DFT results

When Te5Se7 [P1] (-2% biaxial strain in the (001) plane) is calculated with GGA-PBE, the calculated band gap is 0.0 eV.

When monoclinic Sn₂Hg₄Se₃Te₃ [Cm, #8] is calculated with GGA-PBEsol, the electronic density of states near the Fermi level (within about 0.4 eV) is 0.300 states/eV per atom.

We ran r²SCAN on Cs2CdSeSO6 [R-3m] (R-3m order with 0% unlike pairs) and found that its calculated band gap is 3.6 eV.

We ran RPBE on trigonal HfZr₂Si₃C₆ [P31m, #157] (remark: doubtful) and found that its hole eff. mass (directional harmonic avg.) is 0.375 m0.